Computed values

We ran transition-state theory on rev-vdW-DF2//r2SCAN+rVV10 on dichlorobis(cyclopentadienyl)hafnium adsorbed on a full inhibitor layer of butanethiol (bound by BuSH → C4H9S* + ½ H2; 5.7 per nm²) on bare Ru(0001) surface (surface cell area 1.57 nm², p = 10 Pa) (remark: not checked against measurements; with estimated vibrations) and found that its log₁₀ of the equilibrium fractional surface coverage of the undissociated molecule at 250 °C, reactions excluded is -9.8.
When the reaction O-Zr(NMe2)3* + NH3 → O-Zr(NH2)(NMe2)2* + HNMe2 (co-reactant's ligand exchange; following O-H* + Zr(NMe2)4 → O-Zr(NMe2)3* + HNMe2; the grafted Zr is bonded to one O and one OH of the surface) on α-cristobalite SiO2(101) with 4.9 single silanols per nm² (1.63 nm² cell) is calculated with HSE06-D3(BJ)//r2SCAN+rVV10 (remark: not checked against measurements; other bonds change too), the reaction energy with both reactants and products at infinite separation is -0.97 eV, the reaction energy from separated reactants to adsorbed products, before desorption is -1.78 eV and the desorption energy of the gaseous product is 0.81 eV.
We ran rev-vdW-DF2 on adsorbed SiCl on the (110) surface of molybdenum (supercell area of 1.12 nm²) (remark: lies above a mixture of thinner and denser layers in rev-vdW-DF2) and found that its φ (coverage 11.6 nm⁻²) is 4.95 eV and its adsorbate Bader charge, averaged over the adlayer, at 11.6 adsorbates/nm² is -0.13 e.
When an O atom (bonded to 3 In; 3.54 Å from the defect) at an O vacancy holding one H (charge +1; as H on metal; the missing O was bonded to 1 In and 2 Zn; nearest metals Zn at 1.8 Å, In at 2.2 Å, Zn at 2.9 Å, Ga at 3.1 Å and Ga at 3.2 Å) in a-InGaZnO₄ at a low density of 5.24 g/cm³ is calculated with DFT (r2SCAN) (remark: not checked against measurements; a learned potential made the glass; without the cell's charged background, about 0.2 eV higher per unit of positive charge; with the core hole its sign may differ), the O 1s binding energy shift in the initial-state approximation, relative to the O mean in the pristine film is -0.45 eV and the O 1s BE shift (initial state only, same atom, defective minus pristine) is 0.04 eV.
We ran harmonic transition-state theory on optB88-vdW//rev-vdW-DF2 on the dissociation of SiI₃N(C(CH₃)(NCH₃))(CH₃)* into Me-amd* and SiI₃* on Si-terminated NiSi₂(111) (Me-amd: N,N'-dimethylacetamidinate) (remark: the same calculation in rev-vdW-DF2 missed its lab check on barriers; only an estimate, as no saddle converged) and found that its 300 °C reverse rate constant per site at unit coverages, log10(k/s⁻¹) is -0.5 and its log10 of the reactive sticking coefficient at 300 °C is -0.4.
We ran PBE0-D3(BJ) on gaseous Co(CO)2(NO)(PMe3) and found that its total dipole moment is 5.03 D, its HOMO level is -6.07 eV, its calculated energy difference between the LUMO and the HOMO is 4.93 eV, its E_ZPVE is 365.9 kJ mol⁻¹, its absolute entropy at 298 K (standard state) is 509 J/(mol K) and its harmonic vibrational frequency of the most intense IR band is 1885 cm^-1.
We ran harmonic transition-state theory on rev-vdW-DF2 on the surface reaction BH₂OH_ads → BHOH_ads + H_ads on single-crystal W(110) (remark: this method missed its lab check on barriers) and found that its log10 k_fwd (s⁻¹) at 200 °C is 10.9, its log10 k_fwd (s⁻¹) at 300 °C is 11.4, its log10 k_fwd (s⁻¹) at 400 °C is 11.8, its 300 °C reverse rate constant per site at unit coverages, log10(k/s⁻¹) is 8.7 and its log10 of the reactive sticking coefficient at 300 °C is 0.0.
We ran DFT (r2SCAN) on the complex formed by a boron-for-silicon substitution and a silicon-on-nitrogen antisite in β-silicon nitride (P6₃/m, No. 176) (charge +2, C1 symmetry, local vibrational mode: the highest of 2, mainly a stretch of N-B) and found that its ν_harm is 1253 cm^-1, its harmonic vibrational frequency with the defect's ¹¹B replaced by ¹⁰B is 1288 cm^-1 and its harmonic vibrational frequency with one ¹⁴N atom 1.44 Å from the defect's B replaced by ¹⁵N is 1241 cm^-1.